Formula & Symmetry & Case & Method & Mean distance to the nearest neighbour [Å] & Mean distance from the Ga site to its 6 nearest neighbours [Å] \\
\hline
ScGa2Al2N5 & #12 & in the ScIn2Al2N5 lattice & PBE & 2.098 & 2.242 \\